| Crystal | Symmetry | Method | Result |
|---|---|---|---|
| MnSn2O2Br2 | C2/m | r2SCAN+U+rVV10 | effective mass of electrons in the layer plane 0.31 mₑ; density of states effective mass for electrons 0.78 mₑ; effective density of states in the conduction band at 300 K 1.7e+19 cm⁻³; splitting between the lowest CB and the next like-spin CB 0.26 eV; effective mass (holes) 1.5 mₑ; hole effective mass parallel to the layers 1.4 mₑ |
| C4H16In2N2Sb2Se7 | C2/c | r2SCAN+rVV10 | effective mass of electrons in the layer plane 0.78 mₑ; density of states effective mass for electrons 2.7 mₑ; effective density of states in the conduction band at 300 K 1.1e+20 cm⁻³; energy separation to the next conduction band 0.16 eV; effective mass (holes) 2.5 mₑ; hole effective mass parallel to the layers 2.3 mₑ |
| Hg2WO4 | C2/c | r2SCAN | effective mass of electrons in the layer plane 0.47 mₑ; density of states effective mass for electrons 2.0 mₑ; effective density of states in the conduction band at 300 K 7.2e+19 cm⁻³; energy separation to the next conduction band 0.05 eV; effective mass (holes) 0.72 mₑ; hole effective mass parallel to the layers 0.61 mₑ |
| V2O2BrCl | Pmm2 | r2SCAN+U+rVV10 | effective mass of electrons in the layer plane 3.1 mₑ; density of states effective mass for electrons 8.5 mₑ; effective density of states in the conduction band at 300 K 6.2e+20 cm⁻³; splitting between the lowest CB and the next like-spin CB 0.06 eV; effective mass (holes) 3.7 mₑ; hole effective mass parallel to the layers 2.5 mₑ |
| CdMnI4 | C2/m | r2SCAN+U+rVV10 | effective mass of electrons in the layer plane 0.44 mₑ; density of states effective mass for electrons 1.1 mₑ; effective density of states in the conduction band at 300 K 3e+19 cm⁻³; splitting between the lowest CB and the next like-spin CB 0.70 eV; effective mass (holes) 1.1 mₑ; hole effective mass parallel to the layers 0.76 mₑ |
| Bi(N3)3 | P-1 | r2SCAN+rVV10 | effective mass of electrons in the layer plane 0.83 mₑ; density of states effective mass for electrons 2.7 mₑ; effective density of states in the conduction band at 300 K 1.1e+20 cm⁻³; energy separation to the next conduction band 0.53 eV; effective mass (holes) 1.2 mₑ; hole effective mass parallel to the layers 1.3 mₑ |
| AgHI2 | Pccm | r2SCAN+rVV10 | effective mass of electrons in the layer plane 0.31 mₑ; density of states effective mass for electrons 0.29 mₑ; effective density of states in the conduction band at 300 K 3.9e+18 cm⁻³; energy separation to the next conduction band 0.30 eV; effective mass (holes) 1.0 mₑ; hole effective mass parallel to the layers 0.97 mₑ |
| C2H5IN6PbS | P2_1/c | r2SCAN+rVV10 | effective mass of electrons in the layer plane 2.5 mₑ; density of states effective mass for electrons 4.0 mₑ; effective density of states in the conduction band at 300 K 2e+20 cm⁻³; energy separation to the next conduction band 0.00 eV; effective mass (holes) 3.5 mₑ; hole effective mass parallel to the layers 2.7 mₑ |